Simulation summary

Formula & Space group & Case & Functional & Calculated minimum direct G0W0 band gap without excitonic effects [eV] \\
\hline
Cs$_{6}$F$_{8}$SiTe & No. 225 & gap: G0W0 & G0W0 from r2SCAN & 4.89 \\
CaF$_{12}$Sn$_{3}$ & No. 2 & gap: G0W0 & G0W0 from r2SCAN & 7.17 \\
Cs8Hf2Zr2Ti11GeO35Te & P1 & gap: G0W0 & G0W0 from r2SCAN & 4.55 \\
Be$_{3}$N$_{4}$W & No. 186 & gap: G0W0 & G0W0 from r2SCAN & 4.76 \\
α-quartz-type AsGaO$_{4}$ & - & gap: G0W0 & G0W0 from r2SCAN & 6.73 \\
AlLiO$_{2}$ & No. 122 & gap: G0W0 & G0W0 from r2SCAN & 8.76 \\